Simulation summary

r²SCAN on HSE06 geometries gives the Al–N complex (Al_Hf–N_O) in ferroelectric orthorhombic HfO2 (charge +1, spin 1/2, on the O site with 3 Hf at a mean 2.10 Å, about C1 symmetry, nucleus: Hf with 7 O at 2.09 to 2.29 Å, 3.12 Å from the atom with the most spin) (remark: the electron may be partly the host's own; the isotropic part lacks core polarization) an isotropic component of the ¹⁷⁷Hf hyperfine tensor of 24.6 MHz and a ¹⁷⁷Hf dipolar HFC A_dip (A∥ = A_iso + 2A_dip) of 2.05 MHz.